{"formula": "rutile GeO2, clean (110) surface", "case": "ordered monolayer of the alcohol C12H26O (R-OH → RO* + H*, R = dodecyl, H* on a surface anion), 2.8 molecules per nm², 1 per cell", "xc": "optB88-vdW on rev-vdW-DF2 geometries", "remark": "not checked against measurements; sensitive to the slab's thickness", "reaction energy per molecule relative to the uncoated surface and gas-phase molecules (negative = favorable) [eV]": -2.87}
{"formula": "hexagonal 4H-SiC(0001) with one OH per top-layer Si", "case": "ordered monolayer of the aminosilane C10H17NSi (O-H* + R-SiMe2(NMe2) → O-SiMe2R* + HNMe2, R = phenyl), 3.05 molecules per nm², 2 per cell", "xc": "r2SCAN+rVV10 on rev-vdW-DF2 geometries", "remark": "not checked against measurements; on the hexagonally stacked one of this polytype's two terraces", "reaction energy per molecule relative to the uncoated surface and gas-phase molecules (negative = favorable) [eV]": -0.11}